| compound | symmetry | system | method | remark | result | experiment |
|---|---|---|---|---|---|---|
| HfGeZrTiO₈ | P2 | - | DFT (PBE) | - | volume 13 Å³ per atom | - |
| InGaSbP | I2₁2₁2₁ | - | DFT (PBEsol) | doubtful: the gap is so narrow that the bands may be inverted | electron effective mass 0.02 electron masses | - |
| hexagonal VB₂ | - | neutral vacant B site, 24-atom cell | r2SCAN meta-GGA | - | mean outward shift of the defect site's first shell of neighbours -0.044 Å; largest shift of a host atom 0.044 Å | - |
| β-Si3N4 | P63/m | (0001) surface, 7.3 Å film | RPBE | doubtful: it includes the strain energy of another functional's geometry | surface energy 2.5 J/m² | Si3N4 (phase not stated): mean surface energy 1.8 J/m² (powder, clean, not oxidised) |
| rock-salt ZrC | Fm-3m | Hf substituting for Zr, 1 in 16 | DFT (PBE) | - | lattice constant a 4.699 Å; mean distance from the doped site to its 6 nearest neighbours 2.341 Å; change in volume per atom -0.173 % | - |
| PbSiCSn | Pmm2 | - | vdW-DF-cx | - | density of states within about 0.2 eV of the Fermi level 0.295 states/eV per atom | - |
| In₂PAs | I4̄2d | (110) facet, 12.9 Å film | DFT (PBE) | - | surface energy 0.5 J/m² | - |
| ZrMoSi | Fmmm | neutral vacant Mo site, 24-atom cell | DFT (PBE) | - | mean outward shift of the defect site's first shell of neighbours 0.004 Å; largest shift of a host atom 0.113 Å | - |
| CoNiAl₂ | P4/mmm | (110) facet, 8.0 Å film | DFT (PBEsol) | - | mean distance to the nearest neighbour 2.423 Å; distance between the film's outermost nuclei 6.220 Å; shortest distance between two atoms 2.379 Å | - |
| B1 HfN | - | neutral vacant N site, 32-atom cell, N-rich | r2SCAN meta-GGA | doubtful: it includes the strain energy of another functional's geometry | formation energy 3.3 eV | - |
| TiSiO₄ | I4̄m2 | neutral interstitial Ti, under -1.5% of biaxial strain in the (001) plane (on the ordered crystal's own axes), 24-atom cell | r2SCAN meta-GGA | - | net spin moment of the cell 2 μB; largest spin moment on one atom 1.609 μB | - |
| WMoO₆ | Pmn2₁ | - | DFT-LDA | - | hole mass (harmonic mean over directions) 1.740 m_e | - |
| LaIrGe | I4₁md | Cd atom occupying an Ir lattice site, 1 in 10 | MACE-MPA-0 (machine-learned potential) | - | substitution energy 0.9 eV | - |
| TiVSi₄ | P2₁/m | (010) facet, 5.3 Å film | DFT-LDA | - | work function 4.6 eV | - |
| 1T-PtSe₂ | - | neutral interstitial Se, 27-atom cell | optB88-vdW | - | density of states within about 0.4 eV of the Fermi level 0.376 states/eV per atom | - |
| Hf3Ti3N4O6 | Cm | neutral Hf vacancy (site 1 of 3), 48-atom cell, from the pure elements | SevenNet-l3i5 (machine-learned potential) | - | formation energy 10.5 eV | - |
| InGaSe₂ | P3̄m1 | free-standing 2D crystal, 3 layers | DFT-LDA | doubtful | ionization energy 5.6 eV | - |
| TiTaRu2 | P4/mmm | (110) surface, 8.7 Å film | WC | - | density of states within about 0.2 eV of the Fermi level 0.667 states/eV per atom | - |
| Fe2CoNi | P4/mmm | - | DFT (PBEsol) | - | magnetic moment 2.0 μB per atom | - |
| Ga₄SeS₃ | Cm | free-standing 2D crystal, 2 layers | PBE+D3(BJ) | doubtful | ionization energy 6.0 eV | - |
| Ta₂Si | I4/mcm | (101) facet, 5.8 Å film | DFT (PBEsol) | - | mean distance to the nearest neighbour 2.558 Å; distance between the film's outermost nuclei 4.195 Å; shortest distance between two atoms 2.499 Å | - |
| hcp Zn | - | - | revPBE | - | density of states within about 0.2 eV of the Fermi level 0.196 states/eV per atom; mean Fermi velocity 13.84 10⁵ m/s | - |
| hcp Co | P63/mmc | - | DFT (PBE) | - | lattice constant a 2.493 Å; lattice constant c 4.023 Å; density 9.041 g/cm³; mean distance to the nearest neighbour 2.473 Å; shortest distance between two atoms 2.473 Å | a = 2.502, c = 4.061 Å (α, hcp, 298 K), density 8.85 g/cm³ (hcp, 298 K) |
| Rb2Hf2O5 | P4/mmm | Sr substituting for Rb (20-fold site), 1 in 8 | DFT (PBE) | doubtful | net spin moment of the cell 0.184 μB; largest spin moment on one atom 0.008 μB | - |